{"formula": "ScAuAg", "sg": "I4mm", "xc": "DFT (r2SCAN)", "density of states within about 0.2 eV of the Fermi energy [states/eV per atom]": 0.350, "average Fermi velocity [10⁵ m/s]": 5.715, "direction-averaged Drude plasma frequency [eV]": 4.476, "in-plane Drude plasma frequency [eV]": 4.665, "c-axis unscreened plasma energy [eV]": 4.072, "⟨ρλ⟩ (orientational average) [10⁻¹⁶ Ω m²]": 16.59}
{"formula": "Hg5Cu", "sg": "P4/mmm", "xc": "MS-PBEl", "calculated band gap [eV]": 0.00}
{"formula": "CaHf2Ir2", "sg": "I4/mmm", "xc": "hybrid DFT (HSE06)", "density of states within about 0.2 eV of the Fermi energy [states/eV per atom]": 0.494, "Hill-averaged shear modulus GH [GPa]": 34.27, "VRH Young's modulus [GPa]": 94.49, "stiffness matrix element C11 [GPa]": 158.1, "stiffness matrix element C12 [GPa]": 127.4, "stiffness matrix element C13 [GPa]": 97.10}
{"formula": "Zr2Ir3Cd2", "sg": "R-3m", "case": "uniaxially strained by +1.2% along [1-100]", "xc": "PET-OMat-S (machine-learned potential)", "lowest zone-centre optic mode frequency (negative when imaginary) [cm-1]": 63.07}